Computed values

MgZr2Ga2 in P4/mbm, (110) surface
functional: DFT (r2SCAN)
surface energy: 1.9 J/m²

FeMn$_{3}$ in P4/mmm, (211) slab
functional: DFT (r2SCAN)
surface energy: 2.2 J/m²

cesium hexafluorogermanate (Cs$_{2}$GeF$_{6}$) in Fm$\bar{3}$m, (331) slab
functional: DFT (r2SCAN)
surface energy: 0.2 J/m²

Mn$_{2}$Cd$_{3}$Te$_{5}$ in I$\bar{4}$m2, (001) slab
functional: DFT (r2SCAN)
surface energy: 0.4 J/m²

Al$_{2}$Zn$_{2}$S$_{5}$ in C2, (221) slab
functional: DFT (r2SCAN)
surface energy: 0.7 J/m²

Fe$_{4}$ZrY in F$\bar{4}$3m, (110) slab
functional: DFT (r2SCAN)
surface energy: 2.0 J/m²

In$_{5}$ZnO$_{8}$ in F$\bar{4}$3m, (100) slab
functional: DFT (r2SCAN)
surface energy: 0.8 J/m²

CuCo$_{2}$Ge$_{2}$ in Pmma, (001) slab
functional: DFT (r2SCAN)
surface energy: 1.6 J/m²

Na$_{2}$Sb$_{4}$O$_{11}$ in R$\bar{3}$c, (11$\bar{2}$0) slab
functional: DFT (r2SCAN)
surface energy: 1.3 J/m²

CrFeY$_{2}$O$_{6}$ in P2$_{1}$/c, (10$\bar{1}$) slab
functional: DFT (r2SCAN)
surface energy: 1.6 J/m²

Cs$_{2}$Sb$_{4}$O$_{11}$ in C2/m, (20$\bar{1}$) slab
functional: DFT (r2SCAN)
surface energy: 0.7 J/m²

SrMgCoN2 in C2/m, (20-1) surface
functional: DFT (r2SCAN)
surface energy: 0.6 J/m²

Pd$_{2}$GdO$_{4}$ in I4$_{1}$/a, (101) slab
functional: DFT (r2SCAN)
surface energy: 1.5 J/m²

Zn$_{2}$PdCa$_{2}$ in Immm, (001) slab
functional: DFT (r2SCAN)
surface energy: 0.6 J/m²

Nb$_{3}$ScO$_{9}$ in P2$_{1}$/m, (010) slab
functional: DFT (r2SCAN)
surface energy: 1.0 J/m²

BiAlCdTe in R3m, (10$\bar{1}$4) slab
functional: r2SCAN+rVV10
surface energy: 0.6 J/m²

titanite-type AlCaSiO$_{4}$F, (100) slab
functional: DFT (r2SCAN)
surface energy: 1.0 J/m²

NbBi$_{6}$O$_{12}$ in R$\bar{3}$, (11$\bar{2}$0) slab
functional: DFT (r2SCAN)
surface energy: 0.3 J/m²

InBa$_{3}$As$_{3}$ in Pnma, (001) slab
functional: r2SCAN+rVV10
surface energy: 0.5 J/m²

AlCdSbS in R3m, (01$\bar{1}$5) slab
functional: r2SCAN+rVV10
remark: may be polar
surface energy: 0.8 J/m²

β-lithium orthovanadate, (120) slab
functional: r2SCAN+rVV10
surface energy: 0.7 J/m²

BeHgSe$_{2}$ in I$\bar{4}$2d, (103) slab
functional: DFT (r2SCAN)
surface energy: 0.4 J/m²

Sc$_{3}$Ho$_{2}$Se$_{6}$ in C2/m, (10$\bar{1}$) slab
functional: r2SCAN+rVV10
surface energy: 0.7 J/m²

MgBi$_{2}$Te$_{4}$ in R$\bar{3}$m, (0001) slab
functional: DFT (r2SCAN)
surface energy: 0.0 J/m²